Calculated properties

| compound | space group | system | functional | V/N [Å³ per atom] |
|---|---|---|---|---|
| ordered In0.25Ga0.25Al0.5N | P-42m, No. 111 | uniaxially strained by -0.8% along [001] | GGA-PBEsol | 12 |
| Hf3C2N | C2/m | +1.5% biaxial strain in the (010) plane | r²SCAN | 12 |